Computed values

r2SCAN+rVV10 run on AgCrTe2 (11-20) surface in #166, thickness t = 7.9 Å finished: electron affinity = 5.0 eV
HSE06 hybrid DFT run on MgHg4SeTe4 (100) surface in #44, thickness t = 6.8 Å finished: electron affinity = 3.9 eV
HSE06 hybrid DFT run on In3Ga2As2Sb3 (11-20) surface in #160, thickness t = 4.4 Å finished: electron affinity = 3.5 eV
r2SCAN+rVV10 run on Ga2V2O7 (010) surface in #12, thickness t = 8.5 Å finished: electron affinity = 4.9 eV
HSE12s run on Cu2SnCl6, sheet finished: electron affinity = 4.8 eV
HSEsol run on KAgF6 (11-20) surface in #166, thickness t = 11.5 Å finished: electron affinity = 8.0 eV
HISS run on CuC3NH4I, neutral N vacancy in a sheet, 40-atom cell (remark: doubtful) finished: electron affinity = 4.4 eV
vdW-DF3-opt1 run on KCdBiCl6 (11-20) surface in #149, thickness t = 13.8 Å finished: electron affinity = 3.9 eV
DFT (PBEsol) run on silver zinc phosphate (AgZnPO4) in #82, (100) facet, thickness t = 12.8 Å finished: electron affinity = 5.0 eV
HSE06 hybrid DFT run on HfZrSnSe6, two-dimensional (2D) nanosheet finished: electron affinity = 5.6 eV
TM run on MgZn5Se4Te2 (10-10) surface in #157, thickness t = 6.2 Å finished: electron affinity = 3.4 eV
mTASK run on CaF2-type uranium dinitride (111) surface, thickness t = 12.1 Å finished: electron affinity = 3.9 eV